First-principles data

magnesium cadmium mercury sulfide (MgCd<sub>2</sub>Hg<sub>2</sub>S<sub>5</sub>) in Imm2, orthorhombic by MACE-MPA-0 (machine-learned potential) -> lowest Γ-point phonon frequency excluding acoustic modes (imaginary reported as negative) 23.43 cm^-1
stannite Cu<sub>2</sub>HgGeTe<sub>4</sub> in I-42m, tetragonal by GGA-PBEsol -> lowest Γ-point phonon frequency excluding acoustic modes (imaginary reported as negative) 35.88 cm^-1
intermetallic BaPdGa in P2<sub>1</sub>3, cubic by SevenNet-0 (machine-learned potential) -> lowest Γ-point phonon frequency excluding acoustic modes (imaginary reported as negative) 23.84 cm^-1
hafnium silver germanide (HfAgGe<sub>2</sub>) in P4/nmm, tetragonal by PET-MAD-S 1.6 (machine-learned potential) -> lowest Γ-point phonon frequency excluding acoustic modes (imaginary reported as negative) 41.57 cm^-1
TiNbCAs in P-3m1, trigonal by GGA-PBEsol -> lowest Γ-point phonon frequency excluding acoustic modes (imaginary reported as negative) 135.0 cm^-1
intermetallic AuAg<sub>2</sub>Sn<sub>4</sub> in C2/m, monoclinic by SevenNet-0 (machine-learned potential) (remark: doubtful: it relaxed to a cell whose proportions differ from the given one's by over 8%) -> lowest Γ-point phonon frequency excluding acoustic modes (imaginary reported as negative) 24.92 cm^-1
zirconium copper aluminum silicide (Zr<sub>3</sub>CuAl<sub>3</sub>Si<sub>2</sub>) in P-62m, hexagonal by GGA-PBEsol -> lowest Γ-point phonon frequency excluding acoustic modes (imaginary reported as negative) 130.0 cm^-1
strontium lanthanum copper selenide (SrLaCuSe<sub>3</sub>) in P2<sub>1</sub>/m, monoclinic by GGA-PBEsol -> lowest Γ-point phonon frequency excluding acoustic modes (imaginary reported as negative) 40.13 cm^-1
TaAu2Cu in P4mm by PET-OMAD-S (machine-learned potential) -> lowest Γ-point phonon frequency excluding acoustic modes (imaginary reported as negative) 68.94 cm^-1
Mo5Pt4 in I4/mmm by MEAM (force field) -> lowest Γ-point phonon frequency excluding acoustic modes (imaginary reported as negative) 80.47 cm^-1
intermetallic Fe<sub>2</sub>CoPt in I-4m2, tetragonal by r²SCAN -> lowest Γ-point phonon frequency excluding acoustic modes (imaginary reported as negative) 113.7 cm^-1
intermetallic CoSn<sub>8</sub> in P-62m, hexagonal by GGA-PBEsol -> lowest Γ-point phonon frequency excluding acoustic modes (imaginary reported as negative) 41.95 cm^-1
intermetallic Ru<sub>2</sub>Ir<sub>2</sub>CuAl<sub>3</sub> in R-3m, rhombohedral by PET-OMAD-S (machine-learned potential) -> lowest Γ-point phonon frequency excluding acoustic modes (imaginary reported as negative) 112.1 cm^-1
SbSeO in C2 by MACE-MPA-0+D3(BJ) (machine-learned potential) (remark: doubtful: it relaxed to a cell whose proportions differ from the given one's by over 8%) -> lowest Γ-point phonon frequency excluding acoustic modes (imaginary reported as negative) 37.13 cm^-1
indium selenide (In<sub>2</sub>Se<sub>5</sub>) in I4/m, tetragonal by GGA-PBEsol -> lowest Γ-point phonon frequency excluding acoustic modes (imaginary reported as negative) 47.34 cm^-1, mean clamped-ion dielectric constant 11.41, directionally averaged long-wavelength refractive index 3.377
intermetallic Ti<sub>3</sub>FeIr<sub>2</sub> in P4/mmm, tetragonal by PET-OMat-S (machine-learned potential) -> lowest Γ-point phonon frequency excluding acoustic modes (imaginary reported as negative) 53.93 cm^-1
intermetallic Fe<sub>2</sub>CoNi<sub>3</sub> in P-3m1, trigonal by EAM (force field) -> lowest Γ-point phonon frequency excluding acoustic modes (imaginary reported as negative) 61.25 cm^-1
magnesium lanthanum palladium silicide (MgLaPdSi<sub>2</sub>) in I-4m2, tetragonal by PET-MAD-S 1.6 (machine-learned potential) -> lowest Γ-point phonon frequency excluding acoustic modes (imaginary reported as negative) 94.32 cm^-1
MnGeS<sub>4</sub> in C2/m, monoclinic by rVV10 -> lowest Γ-point phonon frequency excluding acoustic modes (imaginary reported as negative) 104.1 cm^-1
intermetallic Pd<sub>2</sub>Au<sub>2</sub>AgCu<sub>2</sub> in C2/m, monoclinic by PET-OMat-S (machine-learned potential) -> lowest Γ-point phonon frequency excluding acoustic modes (imaginary reported as negative) 69.17 cm^-1
gold copper silicide (Au<sub>2</sub>Cu<sub>8</sub>Si) in C2/m, monoclinic by SevenNet-l3i5 (machine-learned potential) -> lowest Γ-point phonon frequency excluding acoustic modes (imaginary reported as negative) 62.04 cm^-1
intermetallic Mn<sub>4</sub>Al<sub>3</sub> in I4/mmm, tetragonal by PET-OMat-S (machine-learned potential) -> lowest Γ-point phonon frequency excluding acoustic modes (imaginary reported as negative) 133.8 cm^-1
BaPdP in P-6m2 by PET-MAD-S 1.6 (machine-learned potential) -> lowest Γ-point phonon frequency excluding acoustic modes (imaginary reported as negative) 98.61 cm^-1
Ti2Ta in P6/mmm by PET-MAD-S 1.6 (machine-learned potential) -> lowest Γ-point phonon frequency excluding acoustic modes (imaginary reported as negative) 38.39 cm^-1